DFT results

Calculations on a single gas-phase pair of neutral Ar and Sc atoms (lowest electronic state found, relative to the separate atoms) with scalar-relativistic r2SCAN (remark: not checked against measurements) yield an energy relative to the separated atoms at R = 1.1 Å of 61.54 eV, an energy relative to the separated atoms at R = 1.2 Å of 43.07 eV, an energy relative to the separated atoms at R = 1.3 Å of 30.21 eV, an energy relative to the separated atoms at R = 1.4 Å of 21.21 eV, an energy relative to the separated atoms at R = 1.5 Å of 14.81 eV and an energy relative to the separated atoms at R = 1.6 Å of 10.25 eV. With HSE, we obtain for polar orthorhombic (Pca21) HfO2 with Lu on 12.5% of the cation sites and compensating vacancies on 3.12% of the O sites (stress-free, one quasi-random Hf28Lu4O62 cell, single domain, axis 1 the long one and 3 along the polarization as counted from fluorite) (remark: not checked against measurements) a 33 component of the piezoelectric stress tensor e of -0.52 C/m², a 31 component of the piezoelectric stress tensor e of -0.36 C/m², a 32 component of the piezoelectric stress tensor e of -0.92 C/m², a 15 component of the piezoelectric stress tensor e of 0.12 C/m² and a 24 component of the piezoelectric stress tensor e of 0.59 C/m². With HISS, we obtain for self-trapped holes (a peroxide at charge +2) in amorphous In-Ga-Zn oxide (In:Ga:Zn = 2:1:3) (mean over sites at the top of the valence band, Fermi level at the conduction band minimum, against the perfect film) (remark: a learned potential made the glass; not checked against measurements, and a related check on crystals missed) a formation energy of the defect in the +2 charge state of 3.77 eV. With RPBE, we obtain for Li on Ni's site in Ni (Fm-3m) (remark: this method missed its lab check) an elastic dipole P, with Pij = P δij (positive for expansion of the host) of 0.1 eV. Calculations on Hf3Te2 (I4/mmm, #139) (r2SCAN structure) with r2SCAN + Boltzmann transport with a constant relaxation time (remark: this method missed its lab check on Hall coefficients for a constant mean free path; without dispersion, so weakly bound layers or chains may lie too far apart; so anisotropic that a polycrystal's value can lie far from the mean) yield a low-field Hall coefficient R0 for H ∥ a at T = 295 K of 6.23 ×10⁻¹⁰ m³/C, an ordinary Hall coefficient R0 in the low-field limit (T = 295 K, H ∥ c, negative for electrons) of -3.88 ×10⁻¹⁰ m³/C and a low-field ordinary Hall constant at 295 K, averaged over field directions (positive if hole-like) of 2.86 ×10⁻¹⁰ m³/C. Calculations on a Ga atom (with a share of the trapped electrons; neighbours O at 1.86, 1.88 and 2.12 Å; nearest metal Zn at 2.49 Å; 1.48 Å from the defect) at an O vacancy (charge 0; the missing O was bonded to 1 Ga and 2 Zn; nearest metals Zn at 1.4 Å, Ga at 1.5 Å, Zn at 2.2 Å, Ga at 3.2 Å and Ga at 3.5 Å) in amorphous gallium zinc oxide with an atomic Ga:Zn ratio of 1:2 with LAK ΔSCF on r2SCAN geometries (remark: not checked against measurements; a learned potential made the glass) yield a XPS chemical shift ΔEb of the Ga 2p level relative to its mean in the defect-free film of -0.42 eV. With scalar-relativistic CCSD(T), we obtain for a single gas-phase pair of neutral Ne and Ag atoms (lowest electronic state found, spin-unrestricted) (remark: unlike r2SCAN's) a net unpaired electron count at an internuclear distance of 0.2 Å of 1, a net unpaired electron count at an internuclear distance of 0.3 Å of 1 and a net unpaired electron count at an internuclear distance of 0.35 Å of 1. With harmonic transition-state theory on RPBE//rev-vdW-DF2, we obtain for the surface reaction CH3CH2CH2* → CH3CHCH2* + H* on the Si-terminated IrSi(011) surface (axes b < a < c) a log10 k_fwd (s⁻¹) at 200 °C of 2.0, a log10 k_fwd (s⁻¹) at 300 °C of 3.9, a log10 k_fwd (s⁻¹) at 400 °C of 5.3 and a log10 of the backward rate constant in site⁻¹ s⁻¹ at 300 °C and unit coverages of 10.0. With r2SCAN+rVV10, we obtain for Mo/Cu(2 ML)/Rh(111) (single adatom, pseudomorphic film) (remark: not checked against measurements; the adatom is metastable, as it's lower once it enters or rearranges the surface; the program warned about an electronic state; functionals disagree on its spin; the slab's magnetism may be an artefact; the added element's arrangement is assumed) an adatom migration barrier for hopping in the most favourable direction of 0.011 eV. Calculations on solid Al(C17H30N3)(Me)2 (C17H30N3 has SMILES C1CCC(N=C([N-]C2CCCCC2)N2CCCC2)CC1) (molecular crystal, space group Pbcn, 4 formula units per primitive cell) with r2SCAN-D4//rev-vdW-DF2 (remark: the same calculation in rev-vdW-DF2 missed its lab check on differences between like compounds) yield a ΔE_sub (static, no vibrations) of 126.4 kJ/mol, a sublimation enthalpy at 298 K, estimated as the static lattice energy magnitude minus 2RT of 121.4 kJ/mol and a van der Waals (D4) contribution to the static-lattice sublimation energy of 87.5 kJ/mol. Calculations on the wet-etch step in which aqueous HF2⁻ breaks the Si-Ge bond of the SiGe cluster model SiH3-GeH3 (3 further explicit waters, etchant at 1 mol/L, associative path) with ωB97M-V/C-PCM//B3LYP-D4 (remark: this method missed its lab check) yield a reactant-complex free energy at 25 °C, referenced to the free reactants of 35.1 kJ/mol, a Gibbs free energy of the first transition state (Si-F bond formation) relative to the separated reactants at 25 °C of 54.0 kJ/mol, a Gibbs free energy of the first intermediate (adduct) relative to the separated reactants at 25 °C of 47.1 kJ/mol, a relative free energy of the bond-cleaved second intermediate bearing a new group on its center (25 °C, sum of isolated reactants set to zero) of 62.7 kJ/mol, a ΔG(separated reactants → TS3) at 25 °C with 2 H transfers in TS3 of 82.8 kJ/mol and a free energy of the product complex with respect to the isolated reactants at 25 °C of -58.5 kJ/mol. With CCSD(T)//PBE0-D3(BJ), we obtain for the gas-phase reaction SeH(hmds) → Se + SiMe3(NHSiMe3) (hmds: bis(trimethylsilyl)amido) (remark: not checked against measurements; the products need a change of spin) an enthalpy of activation, ΔH‡, at T = 298 K for one step of 135.8 kJ/mol. Calculations on a Zn atom (neighbours O at 1.88, 1.88 and 1.94 Å; nearest metal Zn at 2.78 Å; 2.52 Å from the defect) at an O vacancy (charge +2; the missing O was bonded to 4 Zn; nearest metals Zn at 2.1 Å, Zn at 2.5 Å, Zn at 2.6 Å, Zn at 2.7 Å and Zn at 3.7 Å) in amorphous In-Zn oxide (In:Zn = 1:5) with HSE06 on r2SCAN geometries (remark: such values missed their lab check; a learned potential made the glass; includes a lasting rearrangement of the glass) yield a C_Q(⁶⁷Zn) of 43.9 MHz and an electric field gradient asymmetry parameter of 0.41. Calculations on a wurtzite-phase Al0.67Sc0.33N(0001) layer between two molybdenum (110) contacts held at the same potential (8 cation planes thick, ordered alloy with zigzag chains of the rarer cation, bcc Mo strained to fit the film, abrupt single-domain model, with 2/3 N added for each outermost cation at its top interface, at the bottom electrode) with RPBE on r2SCAN+rVV10 geometries (remark: the same calculation in r2SCAN+rVV10 missed its lab check; an electrode reconstructed; includes any change in the interface's bonding) yield a switching-induced shift of the electron injection barrier (P away from minus toward the electrode) of -0.28 eV. Calculations on SrTiO3 in its perovskite form ((001) film clamped to the lattice of LaNiO3, space group I4cm, pseudocubic axes a ≤ b) with PBEsol on r2SCAN+rVV10 geometries (remark: not checked against measurements) yield a mean Sr Born charge Z* parallel to a of 2.50 e, an average Born dynamical charge of Sr along b of 2.50 e, an average Born effective charge of Sr along the c axis of 2.64 e, a mean Ti Born charge Z* parallel to a of 7.21 e, an average Born dynamical charge of Ti along b of 7.21 e and an average Born effective charge of Ti along the c axis of 5.98 e. Calculations on Mo2CoB2 (Immm, #71) (r2SCAN structure, axes a < b < c) with r2SCAN + Boltzmann transport with a constant mean free path (remark: this method missed its lab check) yield a low-field Hall coefficient R0 for H ∥ a at T = 295 K of 0.517 ×10⁻¹⁰ m³/C, an ordinary Hall coefficient R0 at 295 K in a weak field parallel to b (negative for electron-like carriers) of -0.426 ×10⁻¹⁰ m³/C, an ordinary Hall coefficient R0 in the low-field limit (T = 295 K, H ∥ c, negative for electrons) of 1.92 ×10⁻¹⁰ m³/C and a low-field ordinary Hall constant at 295 K, averaged over field directions (positive if hole-like) of 0.669 ×10⁻¹⁰ m³/C. Calculations on P42/nmc tetragonal Hf0.5Zr0.5O2, Sc on 18.8% of cation sites, compensating O vacancies on 4.69% of O sites (stress-free, one quasi-random Hf13Zr13Sc6O61 cell) with GGA-PBEsol (remark: the same calculation in r2SCAN+rVV10 missed its lab check; the polar phase is strongly distorted; a more distorted form of the stress-free polar phase is lower; the tetragonal cell is distorted, and is tetragonal only on average; nearer to cubic than to tetragonal) yield a ΔE relative to the polar Pca2_1 phase of -30.1 meV per formula unit. Calculations on aqueous-phase [Fe(C3H7NO2)(OH)(H2O)4]2+ (octahedral, sextet, ligand bound by 1 carboxyl O, protonated at amine N; ligand, in any protonation state: L-alaninate) with B3LYP-D4/C-PCM with no outer waters yield an internuclear distance between the most positively charged H and the O bonded to it of 0.972 Å, a zero-point vibrational energy (ZPVE) of 584.3 kJ/mol and a number of atoms coordinated to Fe of 6. With r2SCAN+rVV10 on r2SCAN geometries, we obtain for a single Ga atom inserted into an amorphous SiCN:H network with 21 at.% H (charge 0, mean over cells' lowest sites) (remark: not checked against measurements; the glass is a bond-switching model; the guest binds to a flaw of the glass in some cells; the glass settled further in some cells) a formation energy with μ_Ga = E(bulk Ga) of -0.08 eV and an incorporation energy relative to an isolated Ga atom of -3.11 eV. With ωB97X-D3(BJ), we obtain for gaseous BH(PH3)⁻ (doublet, anion of: hydrido(phosphine)boron) a center–ligand internuclear distance R(B–H) of 1.218 Å, a R_B–P of 1.835 Å and a H–B–P angle of 112 degrees. With r2SCAN + defect scattering theory, we obtain for a W atom occupying an Al lattice site (W_Al) in Ni2Al3 (P-3m1, #164) (the 2d Al site) (remark: not checked against measurements) a direction-averaged residual resistivity per atomic percent in the dilute limit of 38.3 μΩ cm per at.%, a residual resistivity increase per at.% of defects along [100], dilute limit of 29.7 μΩ cm per at.% and a Δρ0,c per at.% in the dilute limit of 55.7 μΩ cm per at.%. Calculations on *Sc(C2H5)Cl2 + *H → *ScCl2 + *C2H6 on the mixed Al/Sc-terminated Al3Sc(111) surface with RPBE//rev-vdW-DF2 yield a barrier height from the separately adsorbed reactants of 1.18 eV. Calculations on the reaction Mo(N(CH3)2)* → Mo* + N(CH3)2* on Mo(110) precovered with 10.7 O per nm² (1.12 nm² cell) with optB88-vdW//rev-vdW-DF2 (remark: the same calculation in rev-vdW-DF2 missed its lab check on clean surfaces' barriers; the layer rearranges into a higher form than its reference, and a lower one may exist; the layer has a lower arrangement that the search missed; the barrier may be too high, as the path starts above the reactants' lowest state) yield an energy barrier for the surface reaction from the adsorbed initial state of 1.46 eV. With harmonic transition-state theory on optB88-vdW//rev-vdW-DF2, we obtain for the reaction RuO3* → RuO2* + O* on Ru/Si-terminated CsCl-type RuSi(110) (remark: the same calculation in rev-vdW-DF2 missed its lab check on barriers; the surface itself rearranges; only an estimate, as no saddle converged; a reactant or product has no intact minimum) a log10 of the backward rate constant in site⁻¹ s⁻¹ at 300 °C and unit coverages of 1.5.